DFT results

| Compound | Space group | System | Functional | Remark | Result |
|---|---|---|---|---|---|
| NbFeBa2O6 | P4/mmm, #123 | - | DFT (PBE) | not the ground state | DOS within ~0.4 eV of EF 0.225 states/eV per atom; DOS spin polarization near EF -37.52 %; maximum atom-resolved spin moment 3.308 μB |
| Al4NiCoRu2 | R-3m, #166 | - | DFT (r2SCAN) | - | DOS within ~0.4 eV of EF 0.199 states/eV per atom |
| CeLaB4C4 | P4/m, #83 | - | DFT (PBE) | doubtful: the cells may be in different spin or electronic states, so their differences needn't come from the stated change | DOS within ~0.4 eV of EF 0.658 states/eV per atom; mixing enthalpy with respect to P4/mbm CeB2C2 and P4/mbm LaB2C2 8.223 meV atom⁻¹ |
| Ba2TaSnO6 | P4/mmm | - | DFT (r2SCAN) | - | DOS within ~0.4 eV of EF 0.152 states/eV per atom |
| B2 YZn | Pm-3m | - | DFT (PBEsol) | - | DOS within ~0.4 eV of EF 0.905 states/eV per atom |
| W3TaSe4Te4 | P3m1, #156 | neutral missing Se atom (site 3 of 4), 36-atom cell | r²SCAN+rVV10 | - | DOS within ~0.4 eV of EF 0.339 states/eV per atom |
| Ag | Fm-3m | Cd substituting for Ag, 1 in 27 | BLYP | doubtful | DOS within ~0.4 eV of EF 0.250 states/eV per atom |
| Pt2MoW | Pmm2, #25 | substitutional Au impurity at the Pt site (site 1 of 2), 25% Au | rev-vdW-DF2 | - | DOS within ~0.4 eV of EF 0.668 states/eV per atom |